- barium lanthanum ruthenium oxide (Ba2LaRuO6) (P-1), Rb replacing Ba (RbBa), substituted fraction x = 1/6: DFT-PBEsol (remark: not the ground state; doubtful: differences from other cells or methods may come from unequal k-meshes, smearings or other settings) maximum atom-resolved spin moment 1.473 Bohr magnetons
- cadmium zinc telluride (Cd4Zn3Te7) (R3m), Tl replacing Cd (TlCd) (site 1 of 4), substituted fraction x = 1/12: WC (remark: doubtful) theoretical largest spacing between adjacent energy levels near the Fermi level 0.254 eV
- chromium cobalt arsenide (CrCo5As) (P4/mmm), Rh replacing Co (RhCo) (12-fold site), substituted fraction x = 1/20: DFT-PBEsol substitution energy E_sub 0.0 eV
- MoSi2-type Au2Al: v2-sregTM N(E) within ~0.4 eV of EF 0.239 states/eV per atom